Relaxed structures from a DFT study of a free-standing 1.03 nm diameter [10-10] nanowire of Pt2Al3 (P-3m1); 38 atoms per repeat

They can include metastable forms, forms that only their symmetry keeps from distorting, and reference structures, such as a clean host or a free molecule. Many lattices were held, and may come from another functional.

A wire (22 Al and 16 Pt atoms), relaxed in PBEsol:
38
Lattice="7.2889 0 0 0 21.5 0 0 -10.75 18.6196" pbc="T F F"
Al 1.25 4.301 5.214
Al 4.894 6.449 5.214
Al 4.642 2.504 5.284
Al 0.998 8.246 5.284
Pt 6.123 4.385 6
Pt 2.479 6.365 6
Pt 2.401 2.334 6.275
Pt 6.046 8.416 6.275
Al 7.263 2.197 6.948
Al 3.618 8.553 6.948
Al 3.646 4.342 7.067
Al 0.001 6.408 7.067
Pt 4.89 2.271 7.83
Pt 1.246 8.479 7.83
Pt 1.187 4.374 7.867
Pt 4.832 6.376 7.867
Al 6.077 4.296 8.686
Al 2.432 6.454 8.686
Al 2.469 2.163 8.787
Al 6.113 8.587 8.787
Al 4.801 2.376 10.281
Al 1.225 4.295 10.314
Al 4.869 6.455 10.314
Al 1.157 8.374 10.281
Pt 6.138 4.453 11.12
Pt 2.493 6.297 11.12
Pt 2.427 2.343 11.257
Pt 6.071 8.407 11.257
Al 0.098 2.248 12.115
Al 3.743 8.502 12.115
Al 3.578 4.197 12.433
Al 7.223 6.553 12.433
Pt 5.014 2.212 12.706
Pt 1.37 8.538 12.706
Pt 1.142 4.488 12.934
Pt 4.787 6.262 12.934
Al 6.089 4.238 13.767
Al 2.444 6.512 13.767

A wire (22 Al and 16 Pt atoms), relaxed in r2SCAN:
38
Lattice="7.2889 0 0 0 21.5 0 0 -10.75 18.6196" pbc="T F F"
Al 1.247 4.293 5.211
Al 4.892 6.457 5.212
Al 4.644 2.484 5.293
Al 1 8.266 5.293
Pt 6.115 4.381 5.976
Pt 2.471 6.37 5.976
Pt 2.398 2.323 6.262
Pt 6.043 8.427 6.263
Al 7.267 2.2 6.947
Al 3.623 8.55 6.948
Al 3.647 4.34 7.03
Al 0.002 6.41 7.03
Pt 4.897 2.277 7.84
Pt 1.252 8.473 7.84
Pt 1.192 4.377 7.861
Pt 4.837 6.374 7.861
Al 6.079 4.3 8.672
Al 2.434 6.45 8.672
Al 2.482 2.173 8.78
Al 6.127 8.577 8.781
Al 4.812 2.408 10.293
Al 1.224 4.287 10.307
Al 4.868 6.463 10.307
Al 1.168 8.342 10.294
Pt 6.155 4.479 11.099
Pt 2.51 6.271 11.099
Pt 2.423 2.352 11.251
Pt 6.067 8.398 11.251
Al 0.094 2.269 12.091
Al 3.739 8.48 12.092
Al 3.548 4.147 12.567
Al 7.193 6.603 12.567
Pt 5.029 2.184 12.713
Pt 1.385 8.565 12.713
Pt 1.122 4.516 12.939
Pt 4.766 6.233 12.939
Al 6.083 4.216 13.751
Al 2.439 6.534 13.751
